Within B3LYP-D4/C-PCM, the first transition state in the aqueous cleavage of the Ti-O bond of TiF3-OSi(OH)3 (a cluster model of a silicate of Ti) by H3PO4 (3 further explicit waters, etchant at 1 mol/L, a path on which the metal first binds the new group; at this point: Ti-O forms) is found to have an internuclear distance of the scissile Ti–O bond to the leaving group of 1.793 Å, an absolute value of the imaginary frequency of 53 cm⁻¹, a forming Ti–O bond distance of 3.296 Å and an angle of the bond being formed to the leaving-group bond of 71 deg.